Simulation summary

According to rVV10, P2Se3 (#164) has a lowest optical phonon at the zone centre (negative if imaginary) of -93.27 cm⁻¹.
According to r2SCAN, KLaIn2I5Cl (P1) has a lowest optical phonon at the zone centre (negative if imaginary) of 27.47 cm⁻¹.
At the PBEsol level, Bi4O7 (#2) (biaxially strained by +1.5% in the (100) plane) shows a lowest optical phonon at the zone centre (negative if imaginary) of 45.25 cm⁻¹.
At the SevenNet-0 (machine-learned potential) level, Mo (P6/mmm) shows a lowest optical phonon at the zone centre (negative if imaginary) of -113.0 cm⁻¹.
According to HSE06, hcp Ni (P63/mmc) (remark: doubtful: the cell isn't fully relaxed) has a lowest optical phonon at the zone centre (negative if imaginary) of -186.8 cm⁻¹.
At the PBEsol level, Be3CdZn2S6 (P3m1) shows a lowest optical phonon at the zone centre (negative if imaginary) of 37.61 cm⁻¹, a mean electronic relative permittivity of 5.825, a mean lattice thermal conductivity at 300 K of 10.50 W/(m K), a lattice thermal conductivity across the c axis at 300 K of 13.88 W/(m K), a mean lattice thermal conductivity at 300 K with a single isotope of each element of 10.95 W/(m K) and a long-wavelength refractive index (mean over directions) of 2.413.
At the r2SCAN level, TiAgNaRb2S4 (#21) shows a lowest optical phonon at the zone centre (negative if imaginary) of 10.51 cm⁻¹, a mean electronic relative permittivity of 3.754 and a long-wavelength refractive index (mean over directions) of 1.938.
According to r2SCAN, PdLaAs (#216) has a lowest optical phonon at the zone centre (negative if imaginary) of 98.95 cm⁻¹.
At the r2SCAN level, AuInSb2 (#25) (remark: doubtful: the cells may differ in a second way, such as a distortion that only some of them made, so their differences needn't come from the stated change) shows a lowest optical phonon at the zone centre (negative if imaginary) of 49.03 cm⁻¹.
At the r2SCAN level, trigonal BaSi2 (+2.4% strain along the [0001] axis, no transverse cell relaxation) shows a lowest optical phonon at the zone centre (negative if imaginary) of 130.9 cm⁻¹.
According to r2SCAN, BiY3Ba4O10 (#1) has a lowest optical phonon at the zone centre (negative if imaginary) of 37.44 cm⁻¹, a mean electronic relative permittivity of 3.651 and a long-wavelength refractive index (mean over directions) of 1.911.
At the PBEsol level, Sc2In2GaN5 (R3m) shows a lowest optical phonon at the zone centre (negative if imaginary) of 76.81 cm⁻¹, a mean electronic relative permittivity of 9.356, a lattice thermal conductivity across the c axis at 300 K of 5.683 W/(m K) and a long-wavelength refractive index (mean over directions) of 3.059.
At the HISS level, Cu4Hg (#87) shows a lowest optical phonon at the zone centre (negative if imaginary) of 101.1 cm⁻¹.
According to PBEsol, Bi4Ga4CdS (#160) has a lowest optical phonon at the zone centre (negative if imaginary) of 21.48 cm⁻¹.
According to PET-MAD-S 1.6 (machine-learned potential), ordered In0.25Al0.75P0.25Sb0.75 (#160) (in the unit cell of GaAl3PSb3) has a lowest optical phonon at the zone centre (negative if imaginary) of 35.27 cm⁻¹.
At the EAM (force field) level, Al2AuPdTa2 (#12) (remark: doubtful: it relaxed to a cell whose proportions differ from the given one's by over 8%) shows a lowest optical phonon at the zone centre (negative if imaginary) of -60.88 cm⁻¹.
According to r2SCAN, MgHgSe2 (I-42d) (-2% uniaxial strain along [001]) has a lowest optical phonon at the zone centre (negative if imaginary) of 28.16 cm⁻¹.
According to PBEsol, FeMn2Ge (#216) (remark: doubtful) has a lowest optical phonon at the zone centre (negative if imaginary) of 232.2 cm⁻¹.
According to r2SCAN, InK3Br4 (#139) (biaxially strained by +2.4% in the (001) plane) has a lowest optical phonon at the zone centre (negative if imaginary) of -31.83 cm⁻¹, a mean electronic relative permittivity of 3.087 and a long-wavelength refractive index (mean over directions) of 1.757.
According to HSE06, Zn2PdLaCa (#44) (biaxially strained by -1.2% in the (100) plane) has a lowest optical phonon at the zone centre (negative if imaginary) of 71.26 cm⁻¹.
Measurements on GaAs (F-43m) find a thermal conductivity of 0.46 W/(cm K) (high resistivity). According to PBEsol, SC16 GaAs (Pa-3) has a lowest optical phonon at the zone centre (negative if imaginary) of 60.70 cm⁻¹, a mean lattice thermal conductivity at 300 K of 11.72 W/(m K) and a mean lattice thermal conductivity at 300 K with a single isotope of each element of 11.79 W/(m K).
At the PET-OMat-S (machine-learned potential) level, Ag9Au (P4/mmm) shows a lowest optical phonon at the zone centre (negative if imaginary) of 27.43 cm⁻¹.
According to PBEsol, Ga3In4P3As4 (#160) (+3% strain along the [0001] axis, no transverse cell relaxation) has a lowest optical phonon at the zone centre (negative if imaginary) of 29.42 cm⁻¹.
According to PBEsol, In2La3 (#139) has a lowest optical phonon at the zone centre (negative if imaginary) of 31.68 cm⁻¹.